First-principles data

Crystal	Case	Method	Remark	Result
amorphous gallium-zinc oxide (1:5 Ga:Zn)	Zn atom (bonded to 4 O; 3.23 Å from the defect) at an O vacancy holding one H (charge -1; as H on metal; the missing O was bonded to 1 Ga and 3 Zn; nearest metals Zn at 1.6 Å, Zn at 2.2 Å, Zn at 2.2 Å, Ga at 2.3 Å and Zn at 3.3 Å)	LAK on r²SCAN geometries	such values missed their lab check; a learned potential made the glass; it may ionize in a larger cell; metals trap two of the electrons, and in HSE06 such forms are almost never as stable as charge +1	zinc-67 quadrupolar coupling C_Q 17.6 MHz
amorphous In-Zn oxide (In:Zn = 1:1)	Zn atom (bonded to 4 O; 2.54 Å from the defect) at an O vacancy with one H 2.0 Å away (charge -1; as H on metal; the missing O was bonded to 1 In and 3 Zn; the metals nearest to the vacant site are In at 1.6 Å, Zn at 1.9 Å, Zn at 2.1 Å, Zn at 2.6 Å and Zn at 3.3 Å)	LAK on r²SCAN geometries	such values missed their lab check; a learned potential made the glass; it may ionize in a larger cell; metals trap two of the electrons, and in HSE06 such forms are almost never as stable as charge +1	zinc-67 quadrupolar coupling C_Q 22.7 MHz
amorphous gallium-zinc oxide (1:2 Ga:Zn)	Zn atom (bonded to 4 O; 3.90 Å from the defect) at an O vacancy holding one H (charge +1; as H on metal; the missing O was bonded to 1 Ga and 3 Zn; nearest metals Zn at 1.7 Å, Zn at 2.3 Å, Zn at 2.5 Å, Zn at 2.6 Å and Ga at 3.3 Å)	LAK on r²SCAN geometries	such values missed their lab check; a learned potential made the glass; includes a lasting rearrangement of the glass	zinc-67 quadrupolar coupling C_Q -37.8 MHz
amorphous In-Ga-Zn oxide (In:Ga:Zn = 2:1:1)	Zn atom (bonded to 4 O; 3.88 Å from the defect) at an O vacancy holding one H (charge -1; as H on metal; the missing O was bonded to 1 In, 2 Ga and 1 Zn; nearest metals Ga at 1.6 Å, Ga at 1.6 Å, Zn at 2.1 Å, In at 2.1 Å and In at 3.7 Å)	DFT (r2SCAN)	such values missed their lab check; a learned potential made the glass; it may ionize in a larger cell; metals trap two of the electrons, and in HSE06 such forms are almost never as stable as charge +1	zinc-67 quadrupolar coupling C_Q -19.9 MHz; ηQ 0.42
amorphous gallium-zinc oxide (2:1 Ga:Zn)	Zn atom (bonded to 4 O at 1.97 to 2.02 Å), pristine structure from quench run 6	DFT (r2SCAN)	such values missed their lab check; a learned potential made the glass; the sign means little, as η is near 1	zinc-67 quadrupolar coupling C_Q -5.8 MHz; ηQ 0.92
a-In–Ga–Zn–O with cation ratio In:Ga:Zn = 1:1:4	Zn atom (bonded to 4 O; 3.20 Å from the defect) at an O vacancy with one H 3.0 Å away (charge -1; as H on metal; the missing O was bonded to 1 In and 2 Zn; the metals nearest to the vacant site are In at 1.5 Å, Zn at 1.7 Å, Zn at 2.6 Å, Ga at 3.1 Å and Zn at 3.1 Å)	LAK on r²SCAN geometries	such values missed their lab check; a learned potential made the glass; metals trap two of the electrons, and in HSE06 such forms are almost never as stable as charge +1	zinc-67 quadrupolar coupling C_Q -25.1 MHz
amorphous Ga-Zn oxide (Ga:Zn = 1:1)	Zn atom (bonded to 4 O at 1.96 to 2.03 Å), defect-free, quenched sample 3	HSE06 on r²SCAN geometries	such values missed their lab check; a learned potential made the glass	zinc-67 quadrupolar coupling C_Q -13.7 MHz
amorphous InGaZnO4 with a low mass density of 5.24 g cm⁻³	Zn atom (bonded to 4 O; 3.94 Å from the defect) at an O vacancy with one H 3.1 Å away (charge -1; as H on metal; the missing O was bonded to 1 In, 2 Ga and 1 Zn; the metals nearest to the vacant site are Zn at 1.6 Å, In at 2.0 Å, Ga at 2.3 Å, In at 3.2 Å and Ga at 3.4 Å)	DFT (r2SCAN)	such values missed their lab check; a learned potential made the glass; it may ionize in a larger cell; metals trap two of the electrons, and in HSE06 such forms are almost never as stable as charge +1	zinc-67 quadrupolar coupling C_Q 22.8 MHz; ηQ 0.54
amorphous In-Zn oxide (In:Zn = 2:1)	Zn atom (bonded to 4 O; 2.37 Å from the defect) at interstitial H (charge -1; as a hydroxyl; nearest metals Zn at 2.4 Å, Zn at 2.7 Å, Zn at 2.7 Å, In at 2.8 Å and In at 2.9 Å)	DFT (r2SCAN)	such values missed their lab check; a learned potential made the glass; it may ionize in a larger cell; metals trap two of the electrons, and in HSE06 such forms are almost never as stable as charge +1; includes a lasting rearrangement of the glass	zinc-67 quadrupolar coupling C_Q -23.0 MHz; ηQ 0.32
amorphous indium-zinc oxide (1:3 In:Zn)	Zn atom (neighbours O at 2.01, 2.04, 2.05 and 2.13 Å; H at 1.76 Å; nearest metal Zn at 2.78 Å; 1.76 Å from the defect) at an O vacancy holding one H (charge +1; as H on metal; the missing O was bonded to 1 In and 3 Zn; nearest metals Zn at 1.8 Å, Zn at 2.0 Å, In at 2.4 Å, Zn at 2.5 Å and Zn at 3.0 Å)	DFT (r2SCAN)	such values missed their lab check; a learned potential made the glass	zinc-67 quadrupolar coupling C_Q -17.9 MHz; ηQ 0.15
a-In–Ga–Zn–O with cation ratio In:Ga:Zn = 1:4:1	Zn atom (bonded to 4 O; 2.77 Å from the defect) at an O vacancy with one H 2.5 Å away (charge +1; as H on metal; the missing O was bonded to 3 Ga; the metals nearest to the vacant site are Ga at 1.8 Å, Ga at 2.2 Å, Ga at 2.3 Å, Zn at 2.8 Å and Ga at 3.1 Å)	LAK on r²SCAN geometries	such values missed their lab check; a learned potential made the glass	zinc-67 quadrupolar coupling C_Q 27.0 MHz
amorphous In-Zn oxide (In:Zn = 1:2)	Zn atom (bonded to 4 O; 2.13 Å from the defect) at an O vacancy (charge +2; the missing O was bonded to 5 Zn; nearest metals Zn at 2.0 Å, Zn at 2.1 Å, Zn at 2.1 Å, Zn at 2.5 Å and Zn at 2.5 Å)	HSE06 on r²SCAN geometries	such values missed their lab check; a learned potential made the glass; includes a lasting rearrangement of the glass	zinc-67 quadrupolar coupling C_Q 29.3 MHz
a-In–Ga–Zn–O with cation ratio In:Ga:Zn = 2:1:3	Zn atom (bonded to 4 O; to 5 O without the defect; 2.49 Å from the defect) at an O vacancy holding one H (charge +1; as H on metal; the missing O was bonded to 2 In, 1 Ga and 1 Zn; nearest metals Ga at 1.7 Å, In at 2.2 Å, In at 2.5 Å, Zn at 2.5 Å and Ga at 3.2 Å)	LAK on r²SCAN geometries	such values missed their lab check; a learned potential made the glass	zinc-67 quadrupolar coupling C_Q 23.1 MHz
a-In–Ga–Zn–O with cation ratio In:Ga:Zn = 1:3:2	Zn atom (bonded to 4 O; 3.35 Å from the defect) at an O vacancy (charge +2; the missing O was bonded to 1 In, 1 Ga and 2 Zn; nearest metals Ga at 1.9 Å, Zn at 2.3 Å, Zn at 2.3 Å, In at 2.8 Å and Zn at 3.4 Å)	DFT (r2SCAN)	such values missed their lab check; a learned potential made the glass	zinc-67 quadrupolar coupling C_Q -15.6 MHz; ηQ 0.18
amorphous indium-zinc oxide (5:1 In:Zn)	Zn atom (bonded to 3 O; to 4 O without the defect; 3.83 Å from the defect) at interstitial H (charge -1; as a hydroxyl; nearest metals Zn at 2.4 Å, In at 2.6 Å, In at 2.6 Å, In at 2.7 Å and In at 2.9 Å)	HSE06 on r²SCAN geometries	such values missed their lab check; a learned potential made the glass; metals trap two of the electrons, and in HSE06 such forms are almost never as stable as charge +1; includes a lasting rearrangement of the glass	zinc-67 quadrupolar coupling C_Q -15.4 MHz
amorphous In-Ga-Zn oxide (In:Ga:Zn = 1:2:1)	Zn atom (bonded to 4 O; 2.76 Å from the defect) at an O vacancy holding one H (charge +1; as H on metal; the missing O was bonded to 1 In and 2 Ga; nearest metals Ga at 1.8 Å, In at 2.3 Å, Zn at 2.8 Å, Zn at 2.8 Å and Zn at 3.1 Å)	HSE06 on r²SCAN geometries	such values missed their lab check; a learned potential made the glass	zinc-67 quadrupolar coupling C_Q -16.5 MHz
a-In–Ga–Zn–O with cation ratio In:Ga:Zn = 1:1:2	Zn atom (bonded to 4 O; 3.30 Å from the defect) at an O vacancy (charge 0; the missing O was bonded to 1 Ga and 2 Zn; nearest metals Zn at 1.6 Å, Ga at 1.6 Å, Zn at 2.1 Å, Zn at 3.3 Å and Ga at 3.3 Å)	LAK on r²SCAN geometries	such values missed their lab check; a learned potential made the glass; includes a lasting rearrangement of the glass	zinc-67 quadrupolar coupling C_Q 21.5 MHz
a-In–Ga–Zn–O with cation ratio In:Ga:Zn = 2:1:2	Zn atom (bonded to 4 O; 2.87 Å from the defect) at interstitial H (charge +1; as a hydroxyl; nearest metals Zn at 2.4 Å, In at 2.7 Å, In at 2.7 Å, In at 2.8 Å and Zn at 2.9 Å)	DFT (r2SCAN)	such values missed their lab check; a learned potential made the glass	zinc-67 quadrupolar coupling C_Q -26.2 MHz; ηQ 0.18
a-In–Ga–Zn–O with cation ratio In:Ga:Zn = 2:3:1	Zn atom (neighbours O at 1.92, 1.95, 2.15 and 2.44 Å; H at 1.65 Å; nearest metal In at 3.03 Å; 1.65 Å from the defect) at interstitial H (charge -1; as H on metal; nearest metals Zn at 1.6 Å, Ga at 1.7 Å, Ga at 3.2 Å, Ga at 3.5 Å and Zn at 3.6 Å)	DFT (r2SCAN)	such values missed their lab check; a learned potential made the glass; usually not the lowest form at this charge; the sign means little, as η is near 1	zinc-67 quadrupolar coupling C_Q 26.5 MHz; ηQ 0.94
amorphous indium-zinc oxide (1:5 In:Zn)	Zn atom (bonded to 4 O at 1.96 to 2.02 Å), pristine structure from quench run 6	HSE06 on r²SCAN geometries	such values missed their lab check; a learned potential made the glass	zinc-67 quadrupolar coupling C_Q -13.0 MHz
a-In–Ga–Zn–O with cation ratio In:Ga:Zn = 3:1:2	Zn atom (bonded to 4 O; 2.67 Å from the defect) at interstitial H (charge -1; as a hydroxyl; nearest metals In at 2.5 Å, In at 2.6 Å, Zn at 2.6 Å, Zn at 2.7 Å and Zn at 2.7 Å)	HSE06 on r²SCAN geometries	such values missed their lab check; a learned potential made the glass; metals trap two of the electrons, and in HSE06 such forms are almost never as stable as charge +1; includes a lasting rearrangement of the glass	zinc-67 quadrupolar coupling C_Q -22.3 MHz
a-In–Ga–Zn–O with cation ratio In:Ga:Zn = 1:3:6	Zn atom (bonded to 4 O; 2.53 Å from the defect) at an O vacancy holding two H (charge +2; as one H on metal and a hydroxyl; the missing O was bonded to 1 Ga and 3 Zn; nearest metals Ga at 1.6 Å, Zn at 2.1 Å, Zn at 2.1 Å, Zn at 2.6 Å and In at 3.4 Å)	HSE06 on r²SCAN geometries	such values missed their lab check; a learned potential made the glass	zinc-67 quadrupolar coupling C_Q -29.2 MHz
amorphous In-Ga-Zn oxide (In:Ga:Zn = 4:1:1)	Zn atom (bonded to 4 O; 3.17 Å from the defect) at interstitial H (charge -1; as H on metal; nearest metals Zn at 1.8 Å, In at 1.8 Å, Zn at 3.2 Å, Ga at 3.4 Å and Ga at 3.7 Å)	LAK on r²SCAN geometries	such values missed their lab check; a learned potential made the glass; usually not the lowest form at this charge; includes a lasting rearrangement of the glass	zinc-67 quadrupolar coupling C_Q -28.4 MHz
amorphous Ga-Zn oxide (Ga:Zn = 5:1)	Zn atom (with a share of the trapped electrons; neighbours O at 2.05, 2.08 and 2.13 Å; nearest metal Ga at 2.60 Å; 1.84 Å from the defect) at an O vacancy (charge 0; the missing O was bonded to 2 Ga and 1 Zn; nearest metals Ga at 1.3 Å, Zn at 1.8 Å, Ga at 2.4 Å, Ga at 2.9 Å and Zn at 3.5 Å)	LAK on r²SCAN geometries	such values missed their lab check; a learned potential made the glass	zinc-67 quadrupolar coupling C_Q 18.2 MHz; ηQ 0.46
amorphous In-Ga-Zn oxide (In:Ga:Zn = 5:1:6)	Zn atom (bonded to 5 O; 2.80 Å from the defect) at an O vacancy holding one H (charge +1; as H on metal; the missing O was bonded to 1 In and 2 Zn; nearest metals Zn at 1.9 Å, Zn at 2.0 Å, In at 2.3 Å, Zn at 2.8 Å and Zn at 3.1 Å)	DFT (r2SCAN)	such values missed their lab check; a learned potential made the glass; includes a lasting rearrangement of the glass; the sign means little, as η is near 1	zinc-67 quadrupolar coupling C_Q 22.9 MHz; ηQ 0.94
a-In–Ga–Zn–O with cation ratio In:Ga:Zn = 3:2:1	Zn atom (bonded to 5 O; 2.94 Å from the defect) at an O vacancy (charge 0; the missing O was bonded to 2 In, 1 Ga and 1 Zn; nearest metals Ga at 1.5 Å, In at 2.1 Å, In at 2.6 Å, Zn at 2.9 Å and Zn at 3.0 Å)	DFT (r2SCAN)	such values missed their lab check; a learned potential made the glass	zinc-67 quadrupolar coupling C_Q 30.5 MHz; ηQ 0.47